DFT results

PET-OMat-S (machine-learned potential) gives Zn₂SiGeP₄ [I-4, no. 82] a Voigt–Reuss–Hill shear modulus of 53.65 GPa, a Hill Young's modulus E_H of 130.9 GPa, an ω_max(Γ) of the simulation cell of 454.5 cm^-1, an enthalpy of mixing ΔH_mix from the I-42d end members ZnGeP₂ and ZnSiP₂ of 0.465 meV per atom, a ν_VRH of 0.220 and an aggregate compressional wave velocity V_P of 6.348 km s⁻¹.

vdW-DF-C09 predicts that Zr₂Mo₂S₇Br [Pm, no. 6] (near configuration) (remark: doubtful: it includes the strain energy of another functional's geometry) has an E(pair) − E(isolated defects) of 0.061 eV.

DFT (LDA) gives the (11-20) facet of CuPt-ordered GaAlAs₂ (4.1 Å thick film) (remark: doubtful: it includes the strain energy of another functional's geometry) a γ_surf of 0.7 J/m².

DFT-PBEsol predicts that the (100) facet of AlB₂N₃ [I-4m2, no. 119] (8.1 Å thick film) has an ionization energy of 5.4 eV.

DFT-r2SCAN predicts that GeSb₂STe₃ [R3m, no. 160] has a computed direct band gap of 0.408 eV.

DFT-PBE gives the (110) facet of MoGeSi [I4mm, no. 107] (11.5 Å thick film) a work function Φ of 4.2 eV.

PET-OMat-S (machine-learned potential) gives Fe₄Ni [Fmmm, no. 69] a bulk modulus B_0 of 151 GPa. Measurements on Fe0.8Ni0.2 (alloy, ε (hcp), P63/mmc) find a bulk modulus of 171.8 GPa (high-pressure phase, extrapolated to zero pressure, diamond-anvil XRD).

DFT-HSE06 predicts that the (100) facet of HfWO₄ [P2₁, no. 4] (9.8 Å thick film) has a computed direct band gap of 1.052 eV.

DFT-r2SCAN gives the (10-10) facet of V₂AlC MAX phase (5.0 Å thick film) a work function Φ of 4.3 eV.

r²SCAN+D3(BJ) predicts that a sheet of rhombohedral Bi2Te3 [R-3m] (2 layers) has an electron affinity (EA) of 4.4 eV. When Bi2Te3 (R-3m) is measured, the electron affinity is 5.2 eV.

AM05 gives the (110) facet of MnCoPdNi [Pmm2, no. 25] (8.6 Å thick film) a γ_surf of 2.1 J/m².

DFT-PBE gives AlIn₃ [Pm-3m, no. 221] a V/N of 25 Å³ per atom.